Computed values

At the mBEEF level, Pd₃TaTeSe₇ [Pm] (+2.4% axial strain in the [001] direction) shows a DOS within ~0.4 eV of EF of 0.360 states/eV per atom.
At the PBEsol level, TiMoHfO₉ [P4mm] (with the lattice vectors of TiMoIrO₉) shows a DOS within ~0.4 eV of EF of 0.586 states/eV per atom, an electron spin polarization in an energy window around EF of -65.17 % and a largest on-site spin moment of 0.680 μB.